Simulation summary

Formula	Space group	Case	Functional	Remark	Result	measured
rhombohedral Lu-Ta-Re-Os compound LuTa4Re3Os2	R-3m, rhombohedral	-	r2SCAN	-	modulus of rigidity 140 GPa; Young's modulus 358 GPa	-
cubic Sc-V-Ru-Pt compound Sc15VRu8Pt8	F-43m, cubic	nonmagnetic calculation	r2SCAN	-	ΔH_f -1.0 eV/atom	-
triclinic iron(II) molybdate (FeMoO4)	P-1, triclinic	-	r2SCAN+U	-	ΔH_f -1.9 eV/atom	FeMoO4 (phase not stated): formation enthalpy = -1075 kJ/mol, or -1.8569 eV/atom (298 K)
monoclinic silver gold oxide (AgAuO2)	P2_1/c, monoclinic	(1 1 1)-oriented surface	r2SCAN	-	ionization potential 5.9 eV	-
cubic lanthanum protactinium oxide (LaPaO4)	Fd-3m, cubic	-	r2SCAN	-	cell volume per atom 14 Å³/atom	-
tetragonal Ni-Pd compound Ni5Pd4	I4/mmm, tetragonal	-	r2SCAN	-	cell volume per atom 13 Å³/atom	-
trigonal KSiIO6	P312, trigonal	(0001)-oriented surface	r2SCAN+rVV10	may be polar	surface formation energy 1.4 J/m2	-
hexagonal manganese aluminum boride (Mn7Al6B28)	P6/m, hexagonal	-	r2SCAN	-	bulk modulus 177 GPa	-
CsLiZn12Al2	Cm	-	r2SCAN+rVV10	-	ΔH_f 0.0 eV/atom	-
trigonal Cu-In-Sn compound Cu3In5Sn	P3m1, trigonal	-	r2SCAN	-	ΔH_f -0.1 eV/atom	-
tetragonal cadmium beryllium sulfide (CdBeS2)	I-42d, tetragonal	-	G0W0 with spin-orbit coupling	-	computed band gap 4.0 eV	-
triclinic Mg12Be12Al3Si22P47	P1, triclinic	-	LAK	-	cell volume per atom 19 Å³/atom	-